Computed values

triclinic copper metavanadate in P-1
functional: r2SCAN+U
calculated density: 3.93 g/cc
decomposition energy (negative if stable): -6 meV/atom

orthorhombic Ga3AlN4 in Pmn21
functional: HSE06
calculated electronic band gap: 3.82 eV
measured: Al0.25Ga0.75N (alloy): optical gap 4.2 eV (film, nanostructure, 10 K, approximate absorption edge, waveguide layer in GaN quantum dot heterostructure, photoluminescence excitation)

monoclinic Na2GeS3 in P21/c
functional: a photovoltaic cell's simulation (drift-diffusion, with HSE06's gap and AMSET on r2SCAN's bands)
optical-to-electrical conversion efficiency under 520 nm laser irradiation: 0.00 %

monoclinic Sr2(O2)F2 in C2/m
functional: the RPA on formation and cohesion (on r2SCAN's orbitals)
atomisation energy per atom within the random phase approximation (RPA): 4.73 eV/atom
formation energy from exact exchange plus RPA correlation (EXX+RPA): -3.16 eV/atom

orthorhombic ZrCoSi in Pnma
functional: r2SCAN
E_form: -0.81 eV/atom

orthorhombic Tc2Si in Pnma
functional: r2SCAN
remark: the magnetic order is undecided
magnetization M: 0.00 Bohr magnetons per atom

Ca3MgTe4 in R-3m
functional: HSE06
calculated E_g^dir: 3.24 eV
calculated E_g^SOC: 2.09 eV

PbGa4O7 in Pmn21
functional: r2SCAN
shear elastic modulus: 21 GPa
tensile modulus: 53 GPa